Compound & Space group & Case & Method & Result \\
\hline
Ru2BiPb3 & C2/m & - & HSE06 & volume 25 Å³/atom \\
Ag$_{2}$HgGeSSe$_{3}$ & No. 8 & (010) face, 16.6 Å thick film & r2SCAN & surface energy 0.3 J/m2 \\
HfZrTiTe$_{4}$Se$_{2}$ & No. 8 & - & rev-vdW-DF2 & density of states within about 0.4 eV of the Fermi level 0.359 states/eV per atom; energy of mixing from HfZrTiTe6 and HfZrTiSe6 in the Cm structure -1.520 meV/atom \\
Cu$_{2}$HfS$_{3}$ & No. 11 & (100) face, 12.1 Å thick film & PBEsol & surface energy 0.3 J/m2 \\